1. amorphous In-Ga-Zn oxide (In:Ga:Zn = 4:2:3), O atom (bonded to 1 In and 2 Zn; to 1 In, 1 Ga and 2 Zn without the defect; 2.80 Å from the defect) at an O vacancy holding one H (charge +1; as H on metal; the missing O was bonded to 1 In, 1 Ga and 1 Zn; nearest metals Ga at 1.9 Å, Zn at 2.3 Å, In at 2.6 Å, Zn at 3.0 Å and In at 3.5 Å): DFT-r2SCAN (remark: not checked against measurements; a learned potential made the glass; without the cell's charged background, about 0.2 eV higher per unit of positive charge; with the core hole its sign may differ) O 1s BE shift (initial state only) vs. mean O BE of the defect-free film -0.58 eV, O 1s binding energy shift without final-state effects, relative to the same atom in the absence of the defect -0.01 eV
2. pyrrole adsorbed on α-cristobalite SiO2(101) with 2.4 OSiMe3 and 2.4 OH per nm², 0.61 intact molecules per nm²: r2SCAN+rVV10 (remark: one of several forms of this termination) Bader charge on the adsorbate (net, positive for electron loss) 0.01 e, vacuum level shift ΔE_vac due to adsorption 0.23 eV
3. Ge_Ru in the first atomic plane of stepped Ru(10-15): r2SCAN+rVV10 on rescaled rev-vdW-DF2 geometries (remark: the same calculation in rev-vdW-DF2 missed its lab check on pure metals) substitution energy of Ge for Ru relative to bulk Ge and bulk Ru -2.26 eV, seg. energy (ref. like site at depth 3.9 Å, negative favors this site) -2.40 eV
4. HF-induced Ti–O bond scission in Ti(OH)3-OSi(OH)3 (a cluster representing titanium silicate) in water, 3 added explicit waters, c(etchant) = 1 mol/L, via initial addition of the new group to the metal: ωB97M-V/C-PCM//B3LYP-D4 (remark: this method missed its lab check; the metal has fewer neighbors than in many solids, so may react far more easily than its film; the metal may hold too few waters; ωB97M-V's barriers on metals are below measured ones; forms with a further bridge, which can be much lower, were left out) activation free energy at 25 °C (largest rise from the reactants or any earlier minimum) 41.6 kJ/mol, log10 of the reaction rate per bond in 1/s from the Eyring equation at 25 °C with 1 M etchant 5.5
5. interstitial H in amorphous In-Ga-Zn oxide (In:Ga:Zn = 1:1:4), 156-atom sample no. 1: DD-PBE0 (remark: a learned potential made the glass; not checked against measurements) (+1/-1) CTL below the CBM (minimum-energy site for each charge, hydridic H only at -1) -0.47 eV, E_CBM − ε(+1/-1), each charge state in its own ground-state site -0.10 eV
6. HfZrO4 in Pc, Mg on Hf's site, net spin 0 μB at charge 0 and 1 μB at charge -1: DFT-HSE06 (remark: the same atoms are lower as another defect; one charge is never the lowest (negative U)) transition level ε(0/-) measured from the VBM 1.75 eV, transition level ε(0/-) measured down from the CBM 3.87 eV
7. otherwise H-covered 3C-SiC(001)-2×1, band of the C-H stretch of CH bonded to C and Si (2 modes per cell) at the reacting site after the step C2H2(g) → C2H2* (at the two atoms of one dimer (bare Si and bare Si)), 1.5 nm² per periodic cell: DFT-PBEsol (remark: not checked against measurements; the product may have lower forms) IIR per cell (E ⊥ surface) 14 km/mol
8. reaction of IrH(CO)4(g) with 9/2 O3(g) to give Ir(s), 4 CO2(g), 9/2 O2(g) and 1/2 H2O(g): CCSD(T) with measured sublimation enthalpies reaction enthalpy ΔH at T = 298 K -17.92 eV
9. bare Cu(111) against SiOCH (modelled by methylated amorphous SiO2 with 2.8 Si-CH3 and 1.4 OH per nm²), initial uptake of bis(cyclopentadienyl)cobalt after the inhibitor aniline (100 Pa; a layer with a one-molecule gap in each cell wherever it stays), P_prec = 10 Pa: transition-state theory on optB88-vdW//r2SCAN+rVV10 (no better than guessing on published processes) (remark: r2SCAN+rVV10 missed its lab check on sticking probabilities; first steps on ideal surfaces, not a film's selectivity; one patch of a glass that a learned potential made; the slab may have a lower form; this approach missed its lab check on selectivity; uptake on Cu(111) is rough; uptake on SiOCH is rough) log10 of the uptake rate ratio of Cu(111) to SiOCH at 150 °C 6.9, log10 of the uptake rate ratio of Cu(111) to SiOCH at 250 °C 4.5, log10 of the uptake rate ratio of Cu(111) to SiOCH at 350 °C 3.0
10. model 2 of the SiO2/Si3N4 interface, O atom (bonded to 2 Si at 1.61 Å with an angle of 152°; 5.7 Å into the amorphous SiO2 from the interface) in a stack: r2SCAN ΔSCF on HSE06 geometries (remark: atoms' shifts narrowly missed their lab check; one small model of the interface) EB − ⟨EB⟩ for O 1s (average taken inside the amorphous SiO2) -0.12 eV
11. a-MgAl2O4, reaction Al-O + H2O → Al-OH + H-O of one molecule with one Al-O bond, attack on the Al of an AlO4 unit at one 1.83 Å bond chosen for a low saddle point, leaving O shared by 3 Al at 112° and 131° to that bond: PBE0-D3(BJ) on r2SCAN+rVV10 geometries (remark: barely checked against measurements; a learned potential made the glass; other bonds change too; probably about 0.2 eV too low, to judge by coupled cluster on molecules; the search is unsure in glasses with a metal) E_act with respect to the molecule's most favorable state next to the bond 0.08 eV
12. alpha-alumina in R-3c, Al vacancy (V_{Al}), charge +1, spin 1, about C1 symmetry, nucleus: O with 3 Al at 1.87 to 1.93 Å, with the most spin, mean of 2 alike: DFT-HSE06 (remark: the state is in doubt) a_iso(¹⁷O) -25.4 MHz, electron–nuclear dipolar coupling constant T for ¹⁷O (A∥ = A_iso + 2T) -61.3 MHz, e²qQ/h for ¹⁷O -13.2 MHz, η_EFG 0.22, integrated spin magnetization in the atom's Voronoi volume 0.786 electrons, atomic s spin population ρs (PAW sphere) 0.012 electrons